Computed values

## Rh$_{3}$Pt (Pm-3m)
r²SCAN results
DOS(E$_{F}$): 1.47 per eV per atom

## Hf$_{3}$MoZn$_{2}$ (Cmmm)
r²SCAN results
optical dielectric constant (real part, 633 nm): 8.0
ε$_{2}$ at 633 nm: 19

## Zr$_{2}$V$_{4}$Si$_{3}$C$_{3}$ (C2/c)
r²SCAN results
Zr 4d contribution to N(E$_{F}$) in states per eV per Zr atom: 0.56
V 3d contribution to N(E$_{F}$) in states per eV per V atom: 1.37
Si 3p contribution to N(E$_{F}$) in states per eV per Si atom: 0.13
C 2p contribution to N(E$_{F}$) in states per eV per C atom: 0.092

## Sr$_{3}$MgCoO$_{6}$ (C2/c)
r2SCAN+U results
average atomic basin volume of strontium from Bader analysis: 15.7 Å3
average atomic basin volume of magnesium from Bader analysis: 5.0 Å3
average atomic basin volume of cobalt from Bader analysis: 6.8 Å3
average atomic basin volume of oxygen from Bader analysis: 13.7 Å3

## Au$_{2}$SnSb (P4/mmm)
r²SCAN results
lightness (L*): 92
CIELAB a*: -2
color parameter b*: -2
CIE 1976 a,b chroma: 2

## copper pyrovanadate (C2/m)
r2SCAN + SOC results
local orbital moment on Cu with [0.59 0 1] as the spin quantisation axis: 0.030 μB
m$_{orb}$(Cu) for M ∥ b: 0.030 μB

## ScMo$_{5}$ (C2/m)
r²SCAN results
closest Mo–Mo contact distance: 2.63 Å
shortest Sc–Mo bond length: 2.82 Å

## Hf$_{3}$V$_{8}$Sn (P3m1)
r²SCAN results
closest V–V contact distance: 2.54 Å
shortest Hf–V bond length: 2.99 Å
shortest V–Sn bond length: 3.03 Å